According to PBEsol, the (100) surface of HfMoN2 in Pnma (5.4 Å film) has a surface energy of 2.98 J/m².
According to GAM, the (110) facet of tetragonal CoPt2 in I4/mmm (7.6 Å film) (remark: doubtful: it includes the strain energy of another functional's geometry) has a surface energy of 1.94 J/m².
According to PBEsol, the (10-10) surface of U4ReOsAl6 in P-3m1 (4.5 Å film) has a surface energy of 1.58 J/m².
According to PBEsol, the (010) facet of monoclinic AuCuF6 in P2_1/c (11.0 Å film) has a surface energy of 0.51 J/m².
At the GAM level, the (110) facet of monoclinic Ti8C3N2 in C2/m (10.2 Å film) (remark: doubtful: it includes the strain energy of another functional's geometry) shows a surface energy of 2.34 J/m².
At the HISS+SOC level, the (001) facet of monoclinic lutetium orthoniobate (LuNbO4) in C2/m (13.5 Å film) (remark: doubtful: it includes the strain energy of another functional's geometry) shows a surface energy of 1.12 J/m².
According to PET-OMAD-S+D3(BJ) (machine-learned potential), the (100) facet of orthorhombic Cd2Zn3S3Se2 in Imm2 (4.0 Å film) has a surface energy of 0.58 J/m².
According to PBEsol, the (110) facet of tetragonal Zr3Ti2Ag in P4/mmm (10.8 Å film) has a surface energy of 1.73 J/m².
At the PET-OMat-S (machine-learned potential) level, the (001) surface of Tl2WCl4Br2 in C2/m (11.4 Å film) shows a surface energy of 0.03 J/m².
According to PBEsol, the (100) surface of Zr2VN2 in C2/m (9.0 Å film) has a surface energy of 2.90 J/m².
At the HSE06 level, the (100) surface of SrBe2N2 in I4/mcm (5.6 Å film) shows a surface energy of 2.09 J/m².
According to r²SCAN, the (001) facet of tetragonal Mo5Al3 in I4/mcm (6.6 Å film) has a surface energy of 2.41 J/m².
At the SevenNet-l3i5+D3(BJ) (machine-learned potential) level, the (001) surface of KLiCu2Cl4 in I222 (12.0 Å film) shows a surface energy of 0.24 J/m².
At the HSE06 level, the (010) facet of orthorhombic Ba6Mg5Ag in Cmmm (9.0 Å film) (remark: doubtful: it includes the strain energy of another functional's geometry) shows a surface energy of 0.47 J/m².
At the r²SCAN+SOC level, the (100) facet of monoclinic Pt5Al in C2/m (22.9 Å film) (remark: doubtful: it includes the strain energy of another functional's geometry) shows a surface energy of 1.73 J/m².
At the MEAM (force field) level, the (101) surface of Fe5CoNi4 in P4/m (8.9 Å film) shows a surface energy of 2.42 J/m².
According to PET-OMAD-S (machine-learned potential), the (100) facet of tetragonal SrCuRhSb2 in P4/nmm (9.1 Å film) has a surface energy of 0.71 J/m².
At the SCAN+rVV10 level, the (101) facet of tetragonal Rb2TeCl2Br4 in I4/m (12.2 Å film) (remark: doubtful: it includes the strain energy of another functional's geometry) shows a surface energy of 0.12 J/m².
At the PBEsol level, the (110) facet of tetragonal Co2Pt3 in I4/mmm (5.7 Å film) shows a surface energy of 2.58 J/m².
At the HSE12 level, the (100) facet of tetragonal PbTe3 in P4/nmm (13.4 Å film) (remark: doubtful: it includes the strain energy of another functional's geometry) shows a surface energy of -0.01 J/m².
According to HSE06, the (10-11) facet of rhombohedral Ti7Cr6 in R-3m (4.1 Å film) (remark: doubtful: it includes the strain energy of another functional's geometry) has a surface energy of 2.50 J/m².
According to PET-OMat-S (machine-learned potential), the (100) facet of orthorhombic Sc2Se in Pnma (7.2 Å film) has a surface energy of 0.81 J/m².
At the PBEsol level, the (10-10) surface of RbTlI2 in R-3m (4.3 Å film) shows a surface energy of 0.18 J/m².
According to PBEsol, the (11-20) facet of rhombohedral CrTiSiN in R3m (8.7 Å film) has a surface energy of 1.97 J/m².